When the S1 Se2 Zn3(11-20) surface in P3m1, #156 (8.0 Å thick film) is calculated with HSE06@PBE, the electron affinity χ is 3.58 eV. As measured, Te (P3121) has an electron affinity of 4.6 eV. When the trigonal tellurium(0001) surface (17.9 Å thick film) is calculated with LDA (remark: doubtful), the electron affinity χ is 5.25 eV. We ran PBE on the (0001) surface of β-Sn3N4 in P63/m (8.6 Å film) and found that its electron affinity χ is 5.77 eV. As measured, HfO2 (phase not stated) has an electron affinity of 2.5 eV. We ran rSCAN on the t-hafnium oxide(1 0 0) surface (7.1 Å thick film) and found that its electron affinity χ is 1.87 eV. When the Ge1 Si5(1 0 0) surface in Imm2, #44 (5.8 Å slab, dangling bonds saturated with H) is calculated with PBEsol, the electron affinity χ is 3.43 eV. We ran HSE06@PBE on a sheet of BiSb3Se2Te4 in Pm (2 layers) (remark: doubtful) and found that its electron affinity χ is 3.95 eV. We ran PBE on an isolated sheet of Ca1 H2 O2 and found that its electron affinity χ is 1.22 eV. When the (11-20) surface of In3Al2As5 in R3m (8.4 Å film) is calculated with PBEsol, the electron affinity χ is 4.03 eV. We ran PBE on the Si5 Sn1(0 1 0) surface in Imm2, #44 (11.9 Å slab, dangling bonds saturated with H) and found that its electron affinity χ is 3.71 eV. When a sheet of Bi3AsSe6 in Cm (1 layer) is calculated with LDA (remark: doubtful), the electron affinity χ is 5.08 eV. We ran PBEsol on the In2 N5 Sc3(0 1 0) surface in Immm, #71 (6.8 Å thick film) and found that its electron affinity χ is 2.83 eV. We ran LDA on an isolated sheet of Ga1 In3 S1 Se3 in Cm, #8 (2 ML) (remark: doubtful) and found that its electron affinity χ is 4.52 eV.